First-principles data

the bimolecular gas-phase exchange Ti(CH3)2Cl2 + Al(CH3)3 → Ti(CH3)3Cl + Al(CH3)2Cl was studied in transition-state theory with Eckart tunneling on ωB97M-V//ωB97X-D3(BJ) (remark: not checked against measurements; a lower saddle may exist; overstated, as the saddle lies below the reactants), where its high-pressure-limit log₁₀(reaction efficiency per collision) at 100 °C equals -2.6, its high-pressure-limit log₁₀(reaction efficiency per collision) at 200 °C equals -3.2, its high-pressure-limit log₁₀(reaction efficiency per collision) at 300 °C equals -3.7 and its high-pressure-limit log₁₀(reaction efficiency per collision) at 400 °C equals -3.9.

the gas-phase protolysis Al(CH3CH(CH3)O)(CH3)I + HI → Al(CH3CH(CH3)O)I2 + CH4 was studied in transition-state theory with Eckart tunneling on ωB97M-V//ωB97X-D3(BJ) (remark: this method missed its lab check on rates), where its high-pressure-limit log₁₀(reaction efficiency per collision) at 100 °C equals -9.6, its high-pressure-limit log₁₀(reaction efficiency per collision) at 200 °C equals -8.6, its high-pressure-limit log₁₀(reaction efficiency per collision) at 300 °C equals -7.9 and its high-pressure-limit log₁₀(reaction efficiency per collision) at 400 °C equals -7.4.

Within transition-state theory with Eckart tunneling on ωB97M-V//ωB97X-D3(BJ), the gas-phase oxidative addition Mo(EtCp)2 + CH3CH2I → Mo(C2H5)(EtCp)2I (remark: this method missed its lab check on rates; needs a change of spin, so may be far slower; may be far slower at low pressure; a path in another spin may be far faster; backside and radical paths weren't searched) is found to have a log₁₀ reaction probability per collision (100 °C, singlet surface, high-pressure limit) of -17.1, a log₁₀ reaction probability per collision (200 °C, singlet surface, high-pressure limit) of -15.1, a log₁₀ reaction probability per collision (300 °C, singlet surface, high-pressure limit) of -13.8 and a log₁₀ reaction probability per collision (400 °C, singlet surface, high-pressure limit) of -12.8.

Within transition-state theory with Eckart tunneling on ωB97M-V//ωB97X-D3(BJ), the addition reaction RuOF4 + N2H4 → Ru(NH2NH)(OH)F4 in the gas phase (remark: not checked against measurements; needs a change of spin, so may be far slower; another path, which needs no crossing of spins, may set the rate; overstated, as the saddle lies below the reactants; may be far slower at low pressure) is found to have a log10 reaction probability per collision (100 °C, triplet channel, high-pressure limit) of -2.8, a log10 reaction probability per collision (200 °C, triplet channel, high-pressure limit) of -2.9, a log10 reaction probability per collision (300 °C, triplet channel, high-pressure limit) of -2.9 and a log10 reaction probability per collision (400 °C, triplet channel, high-pressure limit) of -2.9.

the gas-phase ligand exchange SiBr4 + SiH2Cl2 → SiHBr3 + SiHBrCl2 was studied in transition-state theory with Eckart tunneling on ωB97M-V//ωB97X-D3(BJ) (remark: not checked against measurements), where its high-pressure-limit log₁₀(reaction efficiency per collision) at 100 °C equals -30.9, its high-pressure-limit log₁₀(reaction efficiency per collision) at 200 °C equals -25.6, its high-pressure-limit log₁₀(reaction efficiency per collision) at 300 °C equals -22.1 and its high-pressure-limit log₁₀(reaction efficiency per collision) at 400 °C equals -19.6.

Within transition-state theory with Eckart tunneling on ωB97M-V//ωB97X-D3(BJ), the gas-phase abstraction reaction of SiF4 with GeH3 to give SiF3 and GeH3F is found to have a high-pressure-limit log₁₀(reaction efficiency per collision) at 100 °C of -26.7, a high-pressure-limit log₁₀(reaction efficiency per collision) at 200 °C of -21.8, a high-pressure-limit log₁₀(reaction efficiency per collision) at 300 °C of -18.5 and a high-pressure-limit log₁₀(reaction efficiency per collision) at 400 °C of -16.2.

Within transition-state theory with Eckart tunneling on ωB97M-V//ωB97X-D3(BJ), the gas-phase ligand exchange TaI5 + SiH(CH3)3 → TaHI4 + SiI(CH3)3 (remark: not checked against measurements) is found to have a high-pressure-limit log₁₀(reaction efficiency per collision) at 100 °C of -11.1, a high-pressure-limit log₁₀(reaction efficiency per collision) at 200 °C of -10.0, a high-pressure-limit log₁₀(reaction efficiency per collision) at 300 °C of -9.3 and a high-pressure-limit log₁₀(reaction efficiency per collision) at 400 °C of -8.8.

the gas-phase protolysis MgCp2 + HCOOH → Mg(HCOO)Cp + CpH was studied in transition-state theory with Eckart tunneling on ωB97M-V//ωB97X-D3(BJ) (remark: this method missed its lab check on rates; overstated, as the saddle lies below the reactants), where its high-pressure-limit log₁₀(reaction efficiency per collision) at 100 °C equals -2.7, its high-pressure-limit log₁₀(reaction efficiency per collision) at 200 °C equals -3.2, its high-pressure-limit log₁₀(reaction efficiency per collision) at 300 °C equals -3.5 and its high-pressure-limit log₁₀(reaction efficiency per collision) at 400 °C equals -3.6.

Within transition-state theory with Eckart tunneling on ωB97M-V//ωB97X-D3(BJ), the gas-phase protolysis WOF4 + (CH3)3CNH2 → WO((CH3)3CNH)F3 + HF (remark: this method missed its lab check on rates) is found to have a high-pressure-limit log₁₀(reaction efficiency per collision) at 100 °C of -8.4, a high-pressure-limit log₁₀(reaction efficiency per collision) at 200 °C of -7.6, a high-pressure-limit log₁₀(reaction efficiency per collision) at 300 °C of -7.1 and a high-pressure-limit log₁₀(reaction efficiency per collision) at 400 °C of -6.8.

Within transition-state theory with Eckart tunneling on ωB97M-V//ωB97X-D3(BJ), the gas-phase abstraction Ta(CH3O)5 + O → Ta(CH3O)4(HCHO) + OH (remark: not checked against measurements; overstated, as the saddle lies below the reactants) is found to have a high-pressure-limit log₁₀(reaction efficiency per collision) at 100 °C of 0.0, a high-pressure-limit log₁₀(reaction efficiency per collision) at 200 °C of -0.3, a high-pressure-limit log₁₀(reaction efficiency per collision) at 300 °C of -0.8 and a high-pressure-limit log₁₀(reaction efficiency per collision) at 400 °C of -1.1.

the gas-phase silylation reaction IrCl3 + SiH2Cl2 → Ir(SiHCl2)Cl2 + HCl was studied in transition-state theory with Eckart tunneling on ωB97M-V//ωB97X-D3(BJ) (remark: not checked against measurements; overstated, as the saddle lies below the reactants; strong spin-orbit coupling is left out), where its high-pressure-limit log₁₀(reaction efficiency per collision) at 100 °C equals 0.0, its high-pressure-limit log₁₀(reaction efficiency per collision) at 200 °C equals -0.3, its high-pressure-limit log₁₀(reaction efficiency per collision) at 300 °C equals -1.0 and its high-pressure-limit log₁₀(reaction efficiency per collision) at 400 °C equals -1.5.

Within transition-state theory with Eckart tunneling on ωB97M-V//ωB97X-D3(BJ), the gas-phase reaction Zr(OH)F3 + H2O → Zr(OH)2F2 + HF (remark: this method missed its lab check on rates) is found to have a high-pressure-limit log₁₀(reaction efficiency per collision) at 100 °C of -6.3, a high-pressure-limit log₁₀(reaction efficiency per collision) at 200 °C of -5.2, a high-pressure-limit log₁₀(reaction efficiency per collision) at 300 °C of -4.7 and a high-pressure-limit log₁₀(reaction efficiency per collision) at 400 °C of -4.5.

Within transition-state theory with Eckart tunneling on ωB97M-V//ωB97X-D3(BJ), the gas-phase silylation reaction SiH2I2 + SiHCl3 → SiHI2SiCl3 + H2 (remark: not checked against measurements) is found to have a high-pressure-limit log₁₀(reaction efficiency per collision) at 100 °C of -43.6, a high-pressure-limit log₁₀(reaction efficiency per collision) at 200 °C of -35.6, a high-pressure-limit log₁₀(reaction efficiency per collision) at 300 °C of -30.3 and a high-pressure-limit log₁₀(reaction efficiency per collision) at 400 °C of -26.5.

Within transition-state theory with Eckart tunneling on ωB97M-V//ωB97X-D3(BJ), the gas-phase silylation reaction MoO2F2 + Si2Cl6 → MoO2(SiCl3)F + SiCl3F (remark: not checked against measurements) is found to have a high-pressure-limit log₁₀(reaction efficiency per collision) at 100 °C of -33.0, a high-pressure-limit log₁₀(reaction efficiency per collision) at 200 °C of -27.3, a high-pressure-limit log₁₀(reaction efficiency per collision) at 300 °C of -23.6 and a high-pressure-limit log₁₀(reaction efficiency per collision) at 400 °C of -21.0.

Within transition-state theory with Eckart tunneling on ωB97M-V//ωB97X-D3(BJ), the gas-phase reaction SiH2IOH + H2O → SiH2(OH)2 + HI (remark: this method missed its lab check on rates) is found to have a high-pressure-limit log₁₀(reaction efficiency per collision) at 100 °C of -11.2, a high-pressure-limit log₁₀(reaction efficiency per collision) at 200 °C of -9.8, a high-pressure-limit log₁₀(reaction efficiency per collision) at 300 °C of -8.9 and a high-pressure-limit log₁₀(reaction efficiency per collision) at 400 °C of -8.3.

the gas-phase protolysis Ir(Me-amd)(CO)2 + HCOOH → Ir(HCOO)(CO)2 + HMe-amd (HMe-amd: N,N'-dimethylacetamidine, Me-amd: N,N'-dimethylacetamidinate) was studied in transition-state theory with Eckart tunneling on ωB97M-V//ωB97X-D3(BJ) (remark: this method missed its lab check on rates), where its high-pressure-limit log₁₀(reaction efficiency per collision) at 100 °C equals -9.4, its high-pressure-limit log₁₀(reaction efficiency per collision) at 200 °C equals -8.7, its high-pressure-limit log₁₀(reaction efficiency per collision) at 300 °C equals -8.3 and its high-pressure-limit log₁₀(reaction efficiency per collision) at 400 °C equals -8.0.